| crystal | case | functional | remark | energy of molecular adsorption, with negative values meaning bound [eV] |
|---|---|---|---|---|
| amorphous SiO₂ with 4.1×10¹⁴ OH/cm² | dimethylbis(methylcyclopentadienyl)hafnium adsorbed on a full inhibitor layer of (dimethylamino)trimethylsilane (bound by SiMe3(NMe2) + H* → SiC3H9* + C2H7N; 2.8 per nm²), less one molecule per cell,, 1.45 nm² cell | ωB97M-V//r²SCAN+rVV10 | not checked against measurements; one patch of a glass that a learned potential made; the slab has a lower form | -0.94 |
| bare Mo(110) surface | Mo(CO)6 adsorbed on a full inhibitor layer of ethanethiol (bound by EtSH → C2H5S* + ½ H2; 5.9 per nm²), less one molecule per cell,, 1.54 nm² cell | rev-vdW-DF2//r²SCAN+rVV10 | not checked against measurements | -0.08 |
| bare Cu(111) surface | (cyclopentadienyl)tris(dimethylamido)hafnium adsorbed on a full inhibitor layer of benzotriazole (bound by benzotriazole → C6H4N3* + ½ H2; 4.7 per nm²), 1.48 nm² cell | rev-vdW-DF2//r²SCAN+rVV10 | not checked against measurements | -0.56 |
| amorphous Al₂O₃ with 7.2×10¹⁴ OH/cm² | aniline adsorbed, 1.11 nm² cell | r²SCAN+rVV10 | not checked against measurements; one patch of a glass that a learned potential made; the slab has a lower form | -1.44 |
| bare W(110) surface | MoF6 adsorbed on a full inhibitor layer of pyridine (bound by pyridine → C5H4N* + ½ H2; 4.7 per nm²), less one molecule per cell,, 1.48 nm² cell | rev-vdW-DF2//r²SCAN+rVV10 | not checked against measurements; it binds more strongly between the inhibitors; the adsorbed precursor is ionized, so this holds only at about one per cell | -1.89 |
| amorphous Si3N4 with 4.3 NH2 and 4.3 NH per nm² | tricarbonyl(trimethylenemethane)ruthenium adsorbed on a full inhibitor layer of benzotriazole (bound by benzotriazole + NH2* → C6H4N3* + NH3; 3.4 per nm²), 1.16 nm² cell | HSE06-D3(BJ)//r²SCAN+rVV10 | not checked against measurements; one patch of a glass that a learned potential made; the slab has a lower form | -0.63 |
| bare Ru(0001) surface | bis(cyclopentadienyl)ruthenium adsorbed on a full inhibitor layer of trimethoxy(propyl)silane (bound by Si(nPr)(OMe)3 → SiC6H15O3* + ½ H2; 1.9 per nm²), 1.57 nm² cell | rev-vdW-DF2//r²SCAN+rVV10 | not checked against measurements | -0.62 |
| amorphous HfO₂ with 6.7×10¹⁴ OH/cm² | MoCl5 adsorbed on a full inhibitor layer of bis(dimethylamino)dimethylsilane (bound by SiMe2(NMe2)2 + H* → SiC4H12N* + C2H7N; 1.7 per nm²), 1.19 nm² cell | HSE06-D3(BJ)//r²SCAN+rVV10 | not checked against measurements; its electronic state is in doubt; one patch of a glass that a learned potential made | -0.89 |
| Cu₂O(100) model of the Cu native oxide, with 5.6 bridging OH sites per nm² | bis(ethylcyclopentadienyl)ruthenium adsorbed on a full inhibitor layer of butylphosphonic acid (bound by BuPO3H2 + OH* → PC4H10O3* + H2O; 5.6 per nm²), less one molecule per cell,, 1.43 nm² cell | optB88-vdW//r²SCAN+rVV10 | not checked against measurements; the reference layer relaxed to a lower form | -0.98 |
| model of the native oxide film on cobalt, wurtzite CoO(0001) with bridging OH at a surface density of 5.7 nm⁻² | HfCl4 adsorbed on a full inhibitor layer of acetylacetone (enol) (bound by Hacac + OH* → C5H7O2* + H2O; 2.8 per nm²), 1.40 nm² cell | r²SCAN+rVV10 | not checked against measurements; includes a rearrangement of the surface | -2.24 |
| amorphous InGaZnO₄ with 6.9×10¹⁴ OH/cm² | MoO2Cl2 adsorbed on a full inhibitor layer of (dimethylamino)trimethylsilane (bound by SiMe3(NMe2) + H* → SiC3H9* + C2H7N; 3.4 per nm²), 1.16 nm² cell | rev-vdW-DF2//r²SCAN+rVV10 | not checked against measurements; one patch of a glass that a learned potential made; the slab has a lower form | -0.27 |
| clean TiC (100) facet | HfCl4 adsorbed on a full inhibitor layer of butanethiol (bound by BuSH → C4H9S* + H*; 2.5 per nm²), less one molecule per cell,, 1.21 nm² cell | optB88-vdW//r²SCAN+rVV10 | not checked against measurements | -2.86 |
| Si(100)-(2×1), with one H on each dimer atom | bis(cyclopentadienyl)dimethylhafnium adsorbed, 1.18 nm² cell | r²SCAN+rVV10 | not checked against measurements | -0.52 |
| clean TiN (100) facet | MoO2Cl2 adsorbed on a full inhibitor layer of ethanol (bound by EtOH → C2H5O* + ½ H2; 6.7 per nm²), 1.78 nm² cell | optB88-vdW//r²SCAN+rVV10 | not checked against measurements; its electronic state is in doubt; the adsorbed precursor is ionized, so this holds only at about one per cell | -0.74 |
| amorphous TiO₂ with 4.1×10¹⁴ OH/cm² | H2O adsorbed on a full inhibitor layer of trimethoxy(propyl)silane (bound by Si(nPr)(OMe)3 + H* → SiC5H13O2* + CH4O; 2.0 per nm²), 1.46 nm² cell | optB88-vdW//r²SCAN+rVV10 | r2SCAN+rVV10 missed its lab check on layers' densities and losses; one patch of a glass that a learned potential made; the reference surface relaxed to a lower form | -0.84 |
| amorphous Ta2O5 with 4.7 OH per nm² | HfCl4 adsorbed on a full inhibitor layer of butylphosphonic acid (bound by BuPO3H2 + OH* → PC4H10O3* + H2O; 4.7 per nm²), 1.27 nm² cell | ωB97M-V//r²SCAN+rVV10 | not checked against measurements; one patch of a glass that a learned potential made; the slab has a lower form | -0.57 |
| hydroxylated monoclinic ZrO₂(1̄11) with 4.5 bridging OH nm⁻² | MoO2Cl2 adsorbed on a full inhibitor layer of acetylacetone (enol) (bound by Hacac + OH* → C5H7O2* + H2O; 3.0 per nm²), less one molecule per cell,, 1.33 nm² cell | HSE06-D3(BJ)//r²SCAN+rVV10 | not checked against measurements; the reference layer relaxed to a lower form | -1.67 |
| clean C54-TiSi₂(001) | tricarbonyl(trimethylenemethane)ruthenium adsorbed on a full inhibitor layer of butanal (bound by butanal → C4H7O* + H*; 3.8 per nm²), less one molecule per cell,, 1.57 nm² cell | rev-vdW-DF2//r²SCAN+rVV10 | not checked against measurements; the inhibitors move aside, over an unknown barrier; the slab has a lower form | -0.59 |
| bare cubic TaN(100), distorted | bis(2,4-dimethylpentadienyl)ruthenium adsorbed, 1.54 nm² cell | rev-vdW-DF2//r²SCAN+rVV10 | not checked against measurements; includes a rearrangement of the surface; its electronic state is in doubt; the adsorbed molecule has a nearly broken bond; the ideal slab's distortion is peculiar to this cell | -3.59 |